We ran r²SCAN on a (100)-oriented VPd7 surface (No. 139) (7.7 Å thick layer) and found that its average nearest-neighbour interatomic distance is 2.581 Å, its film thickness measured between the outermost atomic centers is 6.091 Å and its smallest interatomic separation is 2.424 Å. When a (100)-oriented Co2PtNi8 surface (No. 12) (12.3 Å thick layer) is calculated with PBEsol, the average nearest-neighbour interatomic distance is 2.396 Å, the film thickness measured between the outermost atomic centers is 11.40 Å and the smallest interatomic separation is 2.314 Å.